Simulation summary

| Compound | Space group | Case | Theory | Result |
|---|---|---|---|---|
| monoclinic ZrO2 | P21/c | interstitial Ag | the study of a defect in HSE06 (with r²SCAN's lattice and size correction) | HSE06 donor charge transition level below the conduction band minimum 0.62 eV; defect acceptor charge transition level (CTL) relative to E_V from the HSE06 hybrid functional 4.64 eV; HSE06 depth of the defect's deepest level from the nearer band edge 1.57 eV |
| AgCdAlTe3 | Cm | - | r²SCAN+rVV10 | net spin moment 0.0 μB per atom |
| Mg4ZrN4 | P-1 | - | HSE06 | calculated E_g (direct) 2.54 eV |
| KNaGdNbO5 | P4/nmm | - | r²SCAN | atomic volume 15 Å3/atom |
| Y5SbTe4 | I4/mmm | - | r²SCAN+rVV10 | surface energy for the energetically favored orientation and termination 0.45 J/m^2 |
| LaCu4Zn8 | I4/mmm | H interstitial | r²SCAN | H binding energy (one added atom) -0.03 eV; volume change on inserting one H atom 2.0 Å^3; change in total magnetic moment of the cell on adding one H atom 0.00 μB |
| Mg6SiO8 | Fm-3m | - | HSE06 | calculated bandgap 6.8 eV |
| GaSiO3 | I41/a | - | HSE06 | calculated E_g (direct) 4.43 eV; calculated SOC-corrected band gap 4.41 eV |
| ordered GaSb0.5P0.5 | P-4m2 | - | r²SCAN | density 4.99 g cm⁻³; E_hull (compound itself excluded from the hull) 78 meV per atom; E_coh per atom 3.20 eV/atom |
| ordered Hg0.2Cd0.8Te | R3m | neutral Cd vacancy defect, Cd-rich | r²SCAN+rVV10 | formation energy E_f 2.4 eV |
| Sc7Rh2Te2 | Imm2 | - | PBEsol | net spin moment 0.0 μB per atom |
| α-dibismuth trimolybdenum dodecaoxide | - | Ga on the Bi site | r²SCAN, against HSE06's band edges | acceptor energy level E_A measured from the top of the valence band 3.29 eV; depth ΔE of the deepest defect level from the closer of E_c and E_v 0.39 eV |